DFT results

With r²SCAN, we obtain for a Ga atom (bonded to 5 O; to 4 O without the defect; 3.92 Å from the defect) at an O vacancy with one H 2.5 Å away (charge -1; as H on metal; the missing O was bonded to 2 Ga and 2 Zn; the metals nearest to the vacant site are Zn at 1.6 Å, Ga at 2.1 Å, Ga at 2.2 Å, Zn at 2.4 Å and Ga at 3.6 Å) in amorphous gallium-zinc oxide (2:1 Ga:Zn) (remark: not checked against measurements; a learned potential made the glass; metals trap two of the electrons; without the cell's charged background, about 0.2 eV higher per unit of positive charge; with the core hole its sign may differ) an initial-state Ga 1s core-level shift (CLS) from the mean Ga binding energy in the defect-free film of 0.33 eV and a Ga 1s binding energy shift in the initial-state approximation, relative to the same atom without the defect of -0.24 eV.